Relaxed structures from a DFT study of Al on Ge's site next to interstitial O in Ge (Fd-3m); at the measured lattice

They can include metastable forms, forms that only their symmetry keeps from distorting, and reference structures, such as a clean host or a free molecule. Many lattices were held, and may come from another functional. Learned potentials proposed many of the starting structures, and made any amorphous part.

A supercell with the defect (1 Al, 63 Ge and 1 O atoms, charge -1), relaxed in r2SCAN:
65
Lattice="-11.3141 0.0001 0 -0.0001 11.3155 0 0 0 -11.3156" pbc="T T T"
Ge -10.653 0.703 -10.643
Ge -4.934 0.7 -10.613
Ge -7.761 3.533 -10.603
Ge -4.962 6.337 -10.617
Ge -10.593 6.383 -10.597
Ge -7.774 9.215 -10.615
Ge -2.139 9.172 -10.603
Ge -2.1 3.634 -10.491
Ge -9.242 10.613 -9.25
Ge -6.347 2.119 -9.192
Ge -0.713 2.113 -9.168
Ge -9.188 4.946 -9.19
Ge -6.372 7.766 -9.217
Ge -0.706 7.783 -9.177
Ge -3.534 10.603 -9.186
Ge -3.556 5.003 -9.137
Ge -7.868 0.724 -7.862
Ge -2.132 0.696 -7.75
Ge -10.609 3.533 -7.768
Ge -4.927 3.522 -7.759
Ge -7.775 6.359 -7.775
Ge -10.603 9.209 -7.78
Ge -4.968 9.177 -7.796
Ge -2.133 6.383 -7.749
Ge -6.496 10.596 -6.508
Ge -9.191 2.13 -6.355
Ge -6.355 4.94 -6.362
Ge -0.738 4.922 -6.357
Ge -9.206 7.768 -6.367
Ge -3.522 7.799 -6.352
Ge -3.577 2.073 -6.326
Ge -0.711 10.586 -6.345
Ge -5.111 0.618 -5.092
Ge -10.611 6.331 -4.961
Ge -7.777 9.173 -4.963
Ge -10.596 0.701 -4.941
Ge -7.762 3.532 -4.928
Ge -2.125 3.491 -4.919
Ge -4.941 6.359 -4.95
Ge -2.11 9.173 -4.924
Al -3.74 10.498 -3.728
Ge -6.339 2.079 -3.573
Ge -9.141 4.995 -3.55
Ge -0.694 7.747 -3.555
Ge -0.548 2.236 -3.516
Ge -3.522 4.943 -3.529
Ge -6.357 7.768 -3.527
Ge -9.173 10.602 -3.539
O -3.125 0.623 -3.077
Ge -7.759 0.7 -2.12
Ge -4.918 3.489 -2.134
Ge -10.5 3.622 -2.101
Ge -7.761 6.378 -2.129
Ge -2.113 6.359 -2.108
Ge -10.602 9.175 -2.148
Ge -4.946 9.151 -2.125
Ge -1.891 1.043 -1.899
Ge -9.172 2.117 -0.698
Ge -6.356 4.924 -0.744
Ge -0.685 4.963 -0.688
Ge -9.176 7.788 -0.711
Ge -3.558 7.754 -0.7
Ge -6.339 10.582 -0.723
Ge -0.726 10.572 -0.731
Ge -3.497 2.247 -0.557

A supercell with the defect (1 Al, 63 Ge and 1 O atoms, charge -1), relaxed in HSE06:
65
Lattice="-11.3141 0.0001 0 -0.0001 11.3155 0 0 0 -11.3156" pbc="T T T"
Ge -10.647 0.707 -10.638
Ge -4.935 0.701 -10.613
Ge -7.762 3.534 -10.604
Ge -4.96 6.339 -10.615
Ge -10.593 6.383 -10.599
Ge -7.775 9.214 -10.615
Ge -2.138 9.175 -10.605
Ge -2.1 3.635 -10.492
Ge -6.347 2.12 -9.194
Ge -0.711 2.117 -9.169
Ge -9.187 4.948 -9.192
Ge -6.371 7.769 -9.216
Ge -0.706 7.784 -9.181
Ge -9.238 10.612 -9.248
Ge -3.534 10.604 -9.187
Ge -3.555 5.003 -9.137
Ge -7.864 0.724 -7.86
Ge -2.13 0.697 -7.754
Ge -10.608 3.535 -7.767
Ge -4.929 3.522 -7.761
Ge -7.775 6.36 -7.776
Ge -2.131 6.383 -7.752
Ge -10.603 9.209 -7.782
Ge -4.967 9.179 -7.794
Ge -6.49 10.6 -6.504
Ge -9.19 2.13 -6.356
Ge -6.356 4.941 -6.364
Ge -0.735 4.926 -6.357
Ge -9.204 7.769 -6.368
Ge -3.523 7.796 -6.356
Ge -0.709 10.588 -6.35
Ge -3.574 2.076 -6.33
Ge -5.104 0.623 -5.087
Ge -10.609 6.334 -4.959
Ge -4.943 6.358 -4.95
Ge -7.777 9.175 -4.964
Ge -10.596 0.702 -4.943
Ge -7.762 3.532 -4.929
Ge -2.125 3.493 -4.923
Ge -2.108 9.169 -4.933
Al -3.744 10.483 -3.728
Ge -6.339 2.082 -3.571
Ge -0.693 7.751 -3.555
Ge -0.556 2.231 -3.517
Ge -3.522 4.944 -3.53
Ge -9.144 4.991 -3.55
Ge -6.363 7.763 -3.529
Ge -9.173 10.604 -3.541
O -3.13 0.589 -3.041
Ge -7.76 0.701 -2.121
Ge -4.92 3.492 -2.131
Ge -10.506 3.618 -2.103
Ge -7.766 6.375 -2.129
Ge -2.114 6.361 -2.111
Ge -4.957 9.142 -2.122
Ge -10.602 9.179 -2.146
Ge -1.896 1.037 -1.896
Ge -9.172 2.118 -0.701
Ge -6.356 4.928 -0.742
Ge -0.685 4.964 -0.692
Ge -9.177 7.79 -0.712
Ge -3.557 7.754 -0.7
Ge -6.34 10.584 -0.724
Ge -0.718 10.578 -0.724
Ge -3.498 2.249 -0.557

A supercell with the defect (1 Al, 63 Ge and 1 O atoms, charge -1), relaxed in PBEsol:
65
Lattice="-11.3141 0.0001 0 -0.0001 11.3155 0 0 0 -11.3156" pbc="T T T"
Ge -10.676 0.7 -10.662
Ge -4.936 0.694 -10.614
Ge -7.758 3.532 -10.6
Ge -4.969 6.333 -10.618
Ge -10.592 6.377 -10.6
Ge -7.774 9.216 -10.61
Ge -2.134 9.167 -10.597
Ge -2.102 3.641 -10.479
Ge -9.254 10.618 -9.264
Ge -6.341 2.117 -9.191
Ge -0.714 2.111 -9.169
Ge -9.186 4.945 -9.19
Ge -6.371 7.766 -9.215
Ge -0.699 7.778 -9.175
Ge -3.532 10.602 -9.186
Ge -3.562 5.013 -9.128
Ge -7.88 0.731 -7.872
Ge -10.61 3.532 -7.77
Ge -4.922 3.517 -7.755
Ge -7.774 6.358 -7.773
Ge -10.595 9.206 -7.781
Ge -4.966 9.177 -7.794
Ge -2.132 0.694 -7.749
Ge -2.135 6.392 -7.741
Ge -6.506 10.596 -6.523
Ge -9.19 2.136 -6.353
Ge -6.353 4.938 -6.363
Ge -0.742 4.918 -6.36
Ge -9.2 7.768 -6.362
Ge -0.706 10.582 -6.352
Ge -3.573 2.07 -6.319
Ge -3.519 7.814 -6.339
Ge -5.121 0.616 -5.098
Ge -10.611 6.324 -4.967
Ge -4.937 6.356 -4.951
Ge -7.768 9.172 -4.959
Ge -10.591 0.694 -4.947
Ge -7.76 3.534 -4.922
Ge -2.121 3.486 -4.916
Ge -2.098 9.184 -4.908
Al -3.742 10.505 -3.719
Ge -6.338 2.077 -3.571
Ge -9.138 5 -3.551
Ge -0.688 7.74 -3.554
Ge -0.536 2.233 -3.523
Ge -3.519 4.942 -3.528
Ge -6.346 7.768 -3.526
Ge -9.168 10.601 -3.54
O -3.165 0.676 -3.094
Ge -10.598 9.169 -2.15
Ge -7.76 0.699 -2.117
Ge -4.917 3.484 -2.134
Ge -10.492 3.62 -2.1
Ge -7.76 6.384 -2.129
Ge -2.112 6.356 -2.105
Ge -4.938 9.146 -2.115
Ge -1.903 1.052 -1.911
Ge -6.359 4.92 -0.75
Ge -0.745 10.564 -0.754
Ge -9.171 2.114 -0.693
Ge -0.685 4.955 -0.691
Ge -3.553 7.748 -0.69
Ge -9.174 7.79 -0.706
Ge -6.34 10.578 -0.724
Ge -3.5 2.252 -0.547

A supercell with the defect (1 Al, 63 Ge and 1 O atoms, charge -1), relaxed in RPBE:
65
Lattice="-11.3141 0.0001 0 -0.0001 11.3155 0 0 0 -11.3156" pbc="T T T"
Ge -10.688 0.692 -10.678
Ge -4.933 0.695 -10.617
Ge -7.76 3.53 -10.6
Ge -4.973 6.324 -10.624
Ge -10.592 6.377 -10.602
Ge -7.768 9.221 -10.608
Ge -2.138 9.162 -10.593
Ge -2.095 3.655 -10.462
Ge -9.259 10.621 -9.271
Ge -6.337 2.119 -9.194
Ge -0.71 2.106 -9.173
Ge -9.187 4.945 -9.19
Ge -6.369 7.761 -9.217
Ge -0.697 7.777 -9.174
Ge -3.533 10.602 -9.185
Ge -3.562 5.027 -9.116
Ge -7.886 0.74 -7.88
Ge -10.609 3.53 -7.772
Ge -4.92 3.517 -7.755
Ge -7.774 6.359 -7.774
Ge -10.592 9.207 -7.783
Ge -4.965 9.172 -7.795
Ge -2.132 0.697 -7.75
Ge -2.135 6.408 -7.726
Ge -6.525 10.583 -6.539
Ge -6.353 4.938 -6.365
Ge -0.75 4.91 -6.363
Ge -9.203 7.764 -6.362
Ge -0.706 10.582 -6.355
Ge -9.187 2.141 -6.349
Ge -3.58 2.063 -6.317
Ge -3.517 7.832 -6.319
Ge -5.128 0.591 -5.114
Ge -10.588 0.691 -4.953
Ge -10.614 6.314 -4.974
Ge -4.935 6.355 -4.952
Ge -7.77 9.168 -4.957
Ge -7.751 3.532 -4.919
Ge -2.125 3.478 -4.915
Ge -2.089 9.201 -4.886
Al -3.734 10.524 -3.715
Ge -6.329 2.063 -3.578
Ge -9.132 5.003 -3.552
Ge -0.684 7.731 -3.553
Ge -0.532 2.228 -3.526
Ge -3.521 4.938 -3.527
Ge -6.338 7.772 -3.526
Ge -9.168 10.6 -3.54
O -3.202 0.711 -3.075
Ge -10.594 9.163 -2.153
Ge -7.759 0.701 -2.119
Ge -4.913 3.473 -2.136
Ge -10.488 3.621 -2.102
Ge -7.755 6.389 -2.126
Ge -2.113 6.355 -2.105
Ge -4.923 9.155 -2.122
Ge -1.903 1.058 -1.902
Ge -6.36 4.91 -0.758
Ge -0.76 10.546 -0.767
Ge -9.174 2.11 -0.692
Ge -0.684 4.953 -0.693
Ge -3.554 7.745 -0.69
Ge -9.17 7.792 -0.701
Ge -6.335 10.58 -0.73
Ge -3.495 2.264 -0.529
